Calculations on a wurtzite AlN(0001) capacitor with short-circuited W(110) electrodes (8 cation planes thick, bcc W strained to fit the film, abrupt single-domain model, polarized from bottom to top, with one N vacancy in the layer of cation plane 4 from the bottom, one per 42 Å², neutral cell) with PBEsol on r2SCAN+rVV10 geometries (remark: not checked against measurements) yield an E$_f$(vacancy) (vs. N$_2$ at 0 K, uncorrected) of 5.42 eV.